Task: estimate the PBEsol result for La₂SrP₂Cl₂ (Cc) (+0.5% (001) biaxial strain).
Answer: volume per atom 25.7 Å^3/atom

Q: What does PBEsol give for MoTi₃N₂ (Imm2) (uniaxial [010] strain of -1.5%)?
A: The volume per atom is 12.1 Å^3/atom.

Q: What does EAM (force field) give for Pt₇Co₆Fe (P4/mmm)?
A: The volume per atom is 12.9 Å^3/atom.

Q: What does PBE give for Li₂AuF₃ (I4/mmm)?
A: The volume per atom is 13.8 Å^3/atom.

Q: What does PBEsol give for TiSiC2 (P3m1) (P3m1 order with 38% unlike pairs)?
A: The volume per atom is 11.6 Å^3/atom.

Task: estimate the PET-OMat-S (machine-learned potential) result for PbSnGe2 (P3m1).
Answer: volume per atom 31.7 Å^3/atom

Task: estimate the PET-OMat-S (machine-learned potential) result for In₂CdGeO₆ (P6̄m2).
Answer: volume per atom 13.7 Å^3/atom

Q: What does rev-vdW-DF2 give for TiSSe (C2/m)?
A: The volume per atom is 20.5 Å^3/atom.